[r2SCAN+rVV10] amorphous Ta2O5 with 4.7 OH per nm², reaction HfCp2Cl2 → HfC10H10Cl* + Cl* (HfCp2Cl2 = dichlorobis(cyclopentadienyl)hafnium), 1.27 nm² cell (remark: not checked against measurements; one patch of a glass that a learned potential made; other bonds change too; the slab has a lower form): reaction energy from the separated reactants to the adsorbed products = -1.70 eV
[r2SCAN+rVV10] polar Pca2₁ phase of ZrO2 with 6.25 cat.% Y and compensating vacancies on 1.56% of O sites, -2% biaxial strain relative to the polar phase's (111) plane, lowest-energy orientation for this phase, one Zr30Y2O63 SQS cell: crystal volume per cation-sublattice site = 33.55 Å^3, σ_in-plane, mean (+ tensile, − compressive) = -7.5 GPa
[ωB97M-V without VV10//ωB97X-D3(BJ)] gaseous Nb(SiH3)Cl4, name: tetrachloro(silyl)niobium (remark: not checked against measurements): α_iso (static, electronic) = 20.0 Å^3
[dielectric-dependent range-separated hybrid r2SCAN] Rh_Pt in free-standing monolayer 1T-PtSe2: thermodynamically stable charge state with the Fermi level at mid-gap = -1 e, q_max (stable charge states) = 1 e, smallest stable q (signed) = -1 e
[HSE06] LaGa2 (space group P6/mmm), r2SCAN structure (remark: the lattice has imaginary phonons at 295 K in one or more functionals): ballistic conductance per unit area across the (0001) plane = 0.356 ×10¹⁵ S/m², ballistic conductance per unit area across the (10-10) plane = 0.441 ×10¹⁵ S/m², ballistic conductance per unit area across the (11-20) plane = 0.441 ×10¹⁵ S/m², ballistic conductance per unit area across the (10-11) plane = 0.425 ×10¹⁵ S/m²
[LDA] wurtzite GaN co-doped with Zn on 8.33% of cation sites and O on 8.33% of anion sites, cell and ions relaxed to zero stress, single Ga44Zn4N44O4 SQS cell (remark: not checked against measurements): a-axis lattice constant = 3.157 angstrom, cell length c = 5.145 angstrom
[PBEsol] W (space group Im-3m), [1-11] step on the (110) surface, non-reconstructed (5 4 -1) vicinal slab, 1 ML step height, 11.6 Å terrace width (remark: such dipoles came out smaller than the few measured ones): step-induced dipole moment μ per edge repeat (μ > 0 lowers the work function) = 0.167 D
[rev-vdW-DF2 on r2SCAN+rVV10 geometries] amorphous CaMgSi2O6, reaction Ca-O + H2O → Ca-OH + H-O of one molecule with one Ca-O bond, at one 2.24 Å bond picked for a low transition state, with the attacked Ca bonded to 5 O, and the leaving O to 1 Si, 1 Mg and 1 Ca at angles of 99° and 107° to the bond (remark: the same calculation in r2SCAN+rVV10 missed its lab check on reaction energies; a learned potential made the glass; other bonds change too; the search is unsure in glasses with a metal; the attacked bond doesn't fully break): ΔE_rxn (vs. free molecule + empty glass, negative = favourable) = -0.76 eV